First-principles data

Formula	Space group	Method	Result
RuCuZnSn	F-43m	r2SCAN meta-GGA	E_f 0.05 eV/atom
Ba2MgS3	P-3m1	DFT (PBEsol)	harmonic mean of the directional hole effective masses 0.499 m0; Voigt–Reuss–Hill shear modulus 22.52 GPa; E_VRH 59.16 GPa; C11 72.28 GPa; C12 43.02 GPa